First-principles data

formula, symmetry, method, calculated spin-orbit-corrected G0W0 minimum direct gap [eV], "calculated Eg,dir − Eg (G0W0+SOC) [eV]"
tetragonal ordered ZnSe0.2S0.8, I-4, G₀W₀@r²SCAN (with r²SCAN's spin-orbit coupling added), 3.39, 0.00